Calculated properties

HfO₂(1̄11) (monoclinic, hydroxylated, terminal OH 2.3/nm², bridging OH 2.3/nm²), band of the bend of OH bonded to Hf and In (the lower in wavenumber of 2 such; one mode per cell) at the reacting site after the step O-H* + InMe3 → O-InMe2* + CH4, supercell cross-section 1.3 nm²
functional: r2SCAN+rVV10
remark: such values missed their lab check in r2SCAN+rVV10; noisy force constants; the product may have lower forms
harmonic wavenumber: 592 cm-1

interstitial C at the Σ5 (210)[001] symmetric tilt grain boundary in fluorite NiSi2, one solute atom per 1.30 nm²
functional: GGA-PBEsol
remark: not checked against measurements; may depend strongly on the coverage; the cut leaves faces that lie above the crystal's plain ones
Rice-Wang change in the work of separation per solute atom (negative if embrittling) (solute at its most stable site on either fracture surface): 0.17 eV

bixbyite dysprosium sesquioxide, Sr_Dy center, Wyckoff 8a site, 6-fold coordinated by O, mean neighbour distance 2.28 Å
functional: DD-RSH-CAM
remark: the host's gap may be too wide; this method missed its lab check; 4f levels left out
transition level above valence band (+1/-1): 1.75 eV
transition level below conduction band (+1/-1): 4.98 eV

solid Y2(OtBu)2(C5H5)4, hypothetical molecular crystal, P21/c, primitive cell containing 2 f.u., structure prototype: the Er analog
functional: rev-vdW-DF2
remark: this method missed its lab check on differences between like compounds; melting and decomposition are ignored; this method overstates metal-organics' vapor pressures, on average over tenfold; a very soft mode may overstate the entropy and pressure; this functional's sublimation energies depend on the pseudopotentials
log10 of the vapor pressure in Pa (25 °C): -11.0
log10 of the vapor pressure in Pa (200 °C): 0.1
log10 of the vapor pressure in Pa (250 °C): 1.9
log10 of the vapor pressure in Pa (300 °C): 3.3
sublimation temperature at a vapor pressure of 1 Torr: 532 K